Simulation summary

CaSi2 (I41/amd) (r2SCAN structure) was studied in r2SCAN + Boltzmann transport with a constant mean free path (remark: not checked against measurements), where its orbital MR (B ⊥ I, Bλ = 100 T nm, three-axis average) equals 2.3 %, its orbital MR (B ⊥ I, Bλ = 1000 T nm, three-axis average) equals 47 %, its ordinary (orbital) longitudinal magnetoresistance averaged over three axes at a field–mean-free-path product of 100 T nm equals 0.89 % and its ordinary (orbital) longitudinal magnetoresistance averaged over three axes at a field–mean-free-path product of 1000 T nm equals 17 %. orthorhombic PdSi (r²SCAN geometry, b < a < c setting) was studied in PBEsol + Boltzmann transport with a constant mean free path (remark: not checked against measurements), where its orbital MR (B ⊥ I, Bλ = 100 T nm, three-axis average) equals 1.4 %, its orbital MR (B ⊥ I, Bλ = 1000 T nm, three-axis average) equals 31 %, its ordinary (orbital) longitudinal magnetoresistance averaged over three axes at a field–mean-free-path product of 100 T nm equals 0.50 % and its ordinary (orbital) longitudinal magnetoresistance averaged over three axes at a field–mean-free-path product of 1000 T nm equals 10 %. Within r2SCAN + Boltzmann transport with a constant mean free path, CaIn2 (P63/mmc) (r2SCAN structure) (remark: not checked against measurements) is found to have an orbital MR (B ⊥ I, Bλ = 100 T nm, three-axis average) of 1.7 %, an orbital MR (B ⊥ I, Bλ = 1000 T nm, three-axis average) of 94 %, an ordinary (orbital) longitudinal magnetoresistance averaged over three axes at a field–mean-free-path product of 100 T nm of 0.26 % and an ordinary (orbital) longitudinal magnetoresistance averaged over three axes at a field–mean-free-path product of 1000 T nm of 5.2 %. Within PBEsol + Boltzmann transport with a constant mean free path, B19 MoIr (Pmma) (r²SCAN geometry, b < a < c setting) (remark: not checked against measurements) is found to have an orbital MR (B ⊥ I, Bλ = 100 T nm, three-axis average) of 0.94 %, an orbital MR (B ⊥ I, Bλ = 1000 T nm, three-axis average) of 21 %, an ordinary (orbital) longitudinal magnetoresistance averaged over three axes at a field–mean-free-path product of 100 T nm of 0.27 % and an ordinary (orbital) longitudinal magnetoresistance averaged over three axes at a field–mean-free-path product of 1000 T nm of 5.3 %.